DFT results

| crystal | method | remark | result |
|---|---|---|---|
| R-3c Ga2O3(0001) on P-3c1 Mg4Nb2O9(0001) | r²SCAN+rVV10 | - | work of separation 2.46 J/m²; shortest distance across 2.10 Å; interface dipole 2.16 eV |
| Pnma BaCu2Se2(101) on P63/mmc CaIn2P2(0001), fit 2 | r²SCAN+rVV10 | - | work of separation 1.39 J/m²; shortest distance across 2.54 Å |
| YCuS₂(100) [Pnma]/ZnS(101̄0) [P6₃mc] stack | r²SCAN+rVV10 | - | work of separation 0.594 J/m²; shortest distance across 2.33 Å; interface dipole -0.0275 eV |
| CH/In2Se3-down bilayer | r²SCAN+rVV10 with HSE06 band edges | this method failed a lab check: barrier for holes | hole barrier from the lower sheet into the upper -0.110 eV |
| ZnSiAs₂(101) [I4̄2d]/AlInP₂(100) [P4̄m2] [zincblende (110)] stack | r²SCAN+rVV10 | - | work of separation 1.01 J/m²; shortest distance across 2.25 Å; interface dipole -0.0915 eV |
| film of Sn(100) [I4₁/amd] on Zr₃N₄(100) [Pnma] | r²SCAN+rVV10 with HSE06 band edges | this method failed a lab check: a barrier's change between two metals on one substrate | electron barrier 0.241 eV; hole barrier 1.71 eV |
| LiF(100) [Fm3̄m] with a BaSnO₃(100) [Pm3̄m] overlayer | r²SCAN+rVV10 with HSE06 band edges | - | valence offset (film less substrate) 2.83 eV; conduction offset (film less substrate) -6.43 eV |
| PdIn on an InAlP₂(110) substrate | r2SCAN | - | interface energy 0.757 J/m² |
| F-43m YNiSb(100) on Fm-3m NaI(100) | r²SCAN+rVV10 with HSE06 band edges | - | valence offset (film less substrate) 3.51 eV; conduction offset (film less substrate) -0.559 eV |
| R-3m PtCoO2(01-12) on P63/mmc Mg(10-10), fit 3 | r²SCAN+rVV10 | - | work of separation 2.50 J/m²; shortest distance across 2.01 Å; contact potential 1.45 eV |
| ZnS(110) [F4̄3m] with a RuSi(110) [P2₁3] overlayer | r²SCAN+rVV10 with HSE06 band edges | - | valence offset (film less substrate) 1.57 eV; conduction offset (film less substrate) -1.14 eV |
| NdSe(100) [Fm3̄m]/KN₃(001) [I4/mcm] stack | r²SCAN+rVV10 | this method failed a lab check: work of separation | work of separation 0.611 J/m² |